HSE06 hybrid DFT run on self-trapped-hole peroxide state (q = +2) in a-In-Ga-Zn-O with In:Ga:Zn = 1:3:6, in a few-Å radius around a VBM O site, initial first shell: 1 Ga at 1.87 Å and 3 Zn at 1.94, 1.95, 2.24 Å (remark: a learned potential made the glass; not checked against measurements, and a related check on crystals missed; one site in one model) finished: trap depth E_c − E_t (2+/0) = 1.88 eV, trap level E_t − E_v (2+/0) = 0.98 eV
harmonic transition-state theory on r2SCAN+rVV10//rev-vdW-DF2 run on O loss from MoO₂Cl₂* to give MoOCl₂* and O* on the Si-terminated (112) facet of tetragonal-phase MoSi₂ already covered by 7.3 O adatoms per nm², surface cell area 1.24 nm² (remark: the same calculation in rev-vdW-DF2 missed its lab check on clean surfaces' barriers; the layer has a lower arrangement that the search missed; the surface itself rearranges; may include a further rebuilding of the surface; only an estimate, as no saddle converged; may be too fast, as any rise to the separated fragments isn't counted) finished: base-10 logarithm of the reaction probability per incident gas molecule at 300 °C, if not blocked by the layer = 0.0
r2SCAN on r2SCAN+rVV10 geometries run on amorphous HfO2 with 6.7 OH per nm², N atom (bonded to 2 C, and to Hf of the surface) of intact adsorbed pyridine, coverage 0.84 per nm² (remark: one small patch, and a learned potential made the glass) finished: Bader effective charge of nitrogen in the ground state = -1.34 e, Bader charge on N in the core-hole state, including the charge of the hole = -1.20 e, increase in the adsorbate's Bader electron population with the core hole (an overestimate of the charge transfer) = 0.18
transition-state theory on r2SCAN+rVV10 run on a-Si₃N₄ slab terminated by NH₂ (4.3 nm⁻²) and NH (4.3 nm⁻²), reaction [C5H7O2]* + HfI4 → I* + [C5H7O2]HfI3 at a full inhibitor layer of acetylacetone (enol) (bound by Hacac + NH2* → C5H7O2* + NH3; 3.4 per nm²), 1.16 nm² supercell, gas pressure 10 Pa (remark: not checked against measurements; a higher saddle may lie on the way; its edge-sharing tetrahedra may be unusually reactive; one patch of a glass that a learned potential made; the slab has a lower form; with estimated vibrations) finished: log10 of net reaction events per site per second at 150 °C, disregarding competing reactions = -33.7, log10 of net reaction events per site per second at 250 °C, disregarding competing reactions = -26.4, log10 of net reaction events per site per second at 350 °C, disregarding competing reactions = -22.6